DFT results

Crystal  Space group  Theory  ε_2 at 0.5 eV excluding the intraband (Drude) term  ε_2 at 0.75 eV excluding the intraband (Drude) term  ε_2 at 1 eV excluding the intraband (Drude) term  ε_2 at 1.25 eV excluding the intraband (Drude) term  ε_2 at 1.5 eV excluding the intraband (Drude) term  ε_2 at 2 eV excluding the intraband (Drude) term
Ac2Ag2In  Cmmm, orthorhombic  DFT (r2SCAN)  81  62  37  20  17  16